Computed values

r2SCAN predicts that ReP3 in Pnma has an electron DOS effective mass of 1.1 m_0, an effective density of states in the conduction band at room temperature of 2.8e+19 cm⁻³, an energy difference between the first and second conduction bands of 0.08 eV, an effective mass of a hole (m*_h) of 0.56 m_0, a hole DOS effective mass of 0.58 m_0 and a hole effective density of states (Nv) at room temperature of 1.1e+19 cm⁻³. r2SCAN+rVV10 gives Ca2 Cl7 Cs1 Rb2 in I4/mmm an electron DOS effective mass of 0.48 m_0, an effective density of states in the conduction band at room temperature of 8.2e+18 cm⁻³, an energy difference between the first and second conduction bands of 0.18 eV, an effective mass of a hole (m*_h) of 5.1 m_0, a hole DOS effective mass of 5.8 m_0 and a hole effective density of states (Nv) at room temperature of 3.5e+20 cm⁻³. r2SCAN+rVV10 gives C8H6BrNS in P2_12_12_1 an electron DOS effective mass of 11 m_0, an effective density of states in the conduction band at room temperature of 8.9e+20 cm⁻³, an energy difference between the first and second conduction bands of 0.00 eV, an effective mass of a hole (m*_h) of 2.2 m_0, a hole DOS effective mass of 6.6 m_0 and a hole effective density of states (Nv) at room temperature of 4.3e+20 cm⁻³. r2SCAN gives Al1 O6 Ta1 Ti1 in P-31c an electron DOS effective mass of 2.7 m_0, an effective density of states in the conduction band at room temperature of 1.1e+20 cm⁻³, an energy difference between the first and second conduction bands of 0.28 eV, an effective mass of a hole (m*_h) of 1.1 m_0, a hole DOS effective mass of 1.6 m_0 and a hole effective density of states (Nv) at room temperature of 5e+19 cm⁻³. r2SCAN predicts that Au1 Ba2 O6 Sc1 in R-3m has an electron DOS effective mass of 31 m_0, an effective density of states in the conduction band at room temperature of 4.4e+21 cm⁻³, an energy difference between the first and second conduction bands of 0.00 eV, an effective mass of a hole (m*_h) of 3.0 m_0, a hole DOS effective mass of 7.3 m_0 and a hole effective density of states (Nv) at room temperature of 5e+20 cm⁻³. r2SCAN predicts that Al2 Hg1 S4 in Fd-3m has an electron DOS effective mass of 0.16 m_0, an effective density of states in the conduction band at room temperature of 1.6e+18 cm⁻³, an energy difference between the first and second conduction bands of 0.37 eV, an effective mass of a hole (m*_h) of 0.70 m_0, a hole DOS effective mass of 4.7 m_0 and a hole effective density of states (Nv) at room temperature of 2.5e+20 cm⁻³. r2SCAN gives Li1 Ra1 S3 Y1 in Cmcm an electron DOS effective mass of 0.53 m_0, an effective density of states in the conduction band at room temperature of 9.8e+18 cm⁻³, an energy difference between the first and second conduction bands of 0.65 eV, an effective mass of a hole (m*_h) of 1.1 m_0, a hole DOS effective mass of 1.4 m_0 and a hole effective density of states (Nv) at room temperature of 4.1e+19 cm⁻³. r2SCAN+rVV10 gives CsKSnSe2S in C2/m an electron DOS effective mass of 0.54 m_0, an effective density of states in the conduction band at room temperature of 1e+19 cm⁻³, an energy difference between the first and second conduction bands of 0.21 eV, an effective mass of a hole (m*_h) of 1.6 m_0, a hole DOS effective mass of 2.1 m_0 and a hole effective density of states (Nv) at room temperature of 7.6e+19 cm⁻³. r2SCAN+rVV10 gives C12H9Cl2N5OZn2 in C2/c an electron DOS effective mass of 8.7 m_0, an effective density of states in the conduction band at room temperature of 6.4e+20 cm⁻³, an energy difference between the first and second conduction bands of 0.00 eV, an effective mass of a hole (m*_h) of 5.8 m_0, a hole DOS effective mass of 8.7 m_0 and a hole effective density of states (Nv) at room temperature of 6.5e+20 cm⁻³. r2SCAN+U+rVV10 predicts that Cl6 Co1 Cr1 Cs1 in C2 has an electron DOS effective mass of 13 m_0, an effective density of states in the conduction band at room temperature of 1.2e+21 cm⁻³, an energy distance to the next-lowest conduction band with the same spin orientation of 0.00 eV, a spin splitting between the conduction band edges of 1.22 eV, an effective mass of a hole (m*_h) of 9.4 m_0 and a hole DOS effective mass of 8.5 m_0. r2SCAN+rVV10 predicts that Br3 Ga1 Tl2 in Immm has an electron DOS effective mass of 0.51 m_0, an effective density of states in the conduction band at room temperature of 9.2e+18 cm⁻³, an energy difference between the first and second conduction bands of 1.11 eV, an effective mass of a hole (m*_h) of 0.42 m_0, a hole DOS effective mass of 0.79 m_0 and a hole effective density of states (Nv) at room temperature of 1.8e+19 cm⁻³. r2SCAN gives Cu1 Nd1 O1 Te1 in P4/nmm an electron DOS effective mass of 3.7 m_0, an effective density of states in the conduction band at room temperature of 1.8e+20 cm⁻³, an energy difference between the first and second conduction bands of 0.00 eV, an effective mass of a hole (m*_h) of 0.60 m_0, a hole DOS effective mass of 2.2 m_0 and a hole effective density of states (Nv) at room temperature of 8e+19 cm⁻³. r2SCAN+rVV10 predicts that C4H10N3O5P in P-1 has an electron DOS effective mass of 5.8 m_0, an effective density of states in the conduction band at room temperature of 3.5e+20 cm⁻³, an energy difference between the first and second conduction bands of 0.34 eV, an effective mass of a hole (m*_h) of 31 m_0, a hole DOS effective mass of 20 m_0 and a hole effective density of states (Nv) at room temperature of 2.2e+21 cm⁻³. r2SCAN+rVV10 predicts that Cs6RaBr8 in R-3 has an electron DOS effective mass of 0.39 m_0, an effective density of states in the conduction band at room temperature of 6.1e+18 cm⁻³, an energy difference between the first and second conduction bands of 0.93 eV, an effective mass of a hole (m*_h) of 13 m_0, a hole DOS effective mass of 15 m_0 and a hole effective density of states (Nv) at room temperature of 1.5e+21 cm⁻³. r2SCAN predicts that Ca2 O6 V1 Y1 in P2_1/c has an electron DOS effective mass of 2.4 m_0, an effective density of states in the conduction band at room temperature of 9.5e+19 cm⁻³, an energy difference between the first and second conduction bands of 0.00 eV, an effective mass of a hole (m*_h) of 4.9 m_0, a hole DOS effective mass of 13 m_0 and a hole effective density of states (Nv) at room temperature of 1.1e+21 cm⁻³. r2SCAN predicts that Ge1 Hf1 Li4 O6 in C2 has an electron DOS effective mass of 0.75 m_0, an effective density of states in the conduction band at room temperature of 1.6e+19 cm⁻³, an energy difference between the first and second conduction bands of 2.04 eV, an effective mass of a hole (m*_h) of 2.9 m_0, a hole DOS effective mass of 7.4 m_0 and a hole effective density of states (Nv) at room temperature of 5.1e+20 cm⁻³. r2SCAN+U predicts that CrSb3(PO4)6 in R3 has an electron DOS effective mass of 0.70 m_0, an effective density of states in the conduction band at room temperature of 1.5e+19 cm⁻³, an energy distance to the next-lowest conduction band with the same spin orientation of 0.77 eV, a spin splitting between the conduction band edges of 0.00 eV, a hole DOS effective mass of 15 m_0 and a hole effective density of states (Nv) at room temperature of 1.4e+21 cm⁻³. r2SCAN gives AgSiTeO6 in C2/c an electron DOS effective mass of 8.8 m_0, an effective density of states in the conduction band at room temperature of 6.5e+20 cm⁻³, an energy distance to the next-lowest conduction band with the same spin orientation of 0.00 eV, an effective mass of a hole (m*_h) of 2.2 m_0, a hole DOS effective mass of 3.3 m_0 and a hole effective density of states (Nv) at room temperature of 1.5e+20 cm⁻³. r2SCAN gives Cu2 F2 H3 K1 O8 P2 in C2/m an electron DOS effective mass of 23 m_0, an effective density of states in the conduction band at room temperature of 2.7e+21 cm⁻³, an energy distance to the next-lowest conduction band with the same spin orientation of 2.82 eV, an effective mass of a hole (m*_h) of 6.5 m_0, a hole DOS effective mass of 8.1 m_0 and a hole effective density of states (Nv) at room temperature of 5.8e+20 cm⁻³. r2SCAN gives F12 Na6 Ru1 in P-1 an electron DOS effective mass of 16 m_0, an effective density of states in the conduction band at room temperature of 1.6e+21 cm⁻³, an energy distance to the next-lowest conduction band with the same spin orientation of 0.17 eV, a spin splitting between the conduction band edges of 2.31 eV, a hole DOS effective mass of 21 m_0 and a hole effective density of states (Nv) at room temperature of 2.5e+21 cm⁻³. r2SCAN predicts that Cu1 F12 Rb6 in R-3 has an electron DOS effective mass of 6.7 m_0, an effective density of states in the conduction band at room temperature of 4.4e+20 cm⁻³, an energy distance to the next-lowest conduction band with the same spin orientation of 0.00 eV, a hole DOS effective mass of 22 m_0, a hole effective density of states (Nv) at room temperature of 2.6e+21 cm⁻³ and an energy offset ΔE to the next same-spin valence band of 0.00 eV. r2SCAN+U gives Cr1 Li4 O6 V1 in C2 an electron DOS effective mass of 9.3 m_0, an effective density of states in the conduction band at room temperature of 7.2e+20 cm⁻³, an energy distance to the next-lowest conduction band with the same spin orientation of 0.03 eV, a spin splitting between the conduction band edges of 0.11 eV, an effective mass of a hole (m*_h) of 7.6 m_0 and a hole DOS effective mass of 6.7 m_0. r2SCAN+rVV10 gives C13H6F5NO2 in P-1 an electron DOS effective mass of 3.4 m_0, an effective density of states in the conduction band at room temperature of 1.5e+20 cm⁻³, an energy difference between the first and second conduction bands of 0.16 eV, an effective mass of a hole (m*_h) of 14 m_0, a hole DOS effective mass of 15 m_0 and a hole effective density of states (Nv) at room temperature of 1.4e+21 cm⁻³. r2SCAN gives Ca4 Ga1 Sb1 in Pnma an electron DOS effective mass of 0.57 m_0, an effective density of states in the conduction band at room temperature of 1.1e+19 cm⁻³, an energy difference between the first and second conduction bands of 0.00 eV, an effective mass of a hole (m*_h) of 0.54 m_0, a hole DOS effective mass of 3.8 m_0 and a hole effective density of states (Nv) at room temperature of 1.8e+20 cm⁻³.